crystal & functional & low-frequency dielectric constant \\
\hline
pyrite-type GeN₂ & DFT-r2SCAN & 14.7 \\